compound & symmetry & case & theory & remark & top optical phonon [cm-1] \\
\hline
orthorhombic Cs2GeP2 & Ibam & (100) in-plane biaxial strain of -1.2% & HSE & without LO-TO splitting & 370 \\